Computed values

When SnSO3 (P21/m) is calculated with TPSS, the volume is 15.9 Å³/atom.